Computed values

Ag interstitial in hydrogenated amorphous silicon carbonitride (a-SiCN:H, 21 at.% H), q = +1, average of the lowest-energy sites of the cells / DFT (r2SCAN) (remark: this method missed its lab check; the glass is a bond-switching model; the guest binds to a flaw of the glass in some cells) / distance from Ag to its nearest atom: 1.96 Å